First-principles data

DFT (r2SCAN) run on Sr3Ca2Si2N6 [No. 15] finished: valence-band hole effective mass at an angle of 5° to a = 0.67 m_e, hole eff. mass (5° from ab-plane normal) = 1.6 m_e, hole effective mass along the b axis = 5.4 m_e
r2SCAN+rVV10 run on LiTlZnBr4 [No. 11] finished: E(VB) − E(VB−1) = 0.00 eV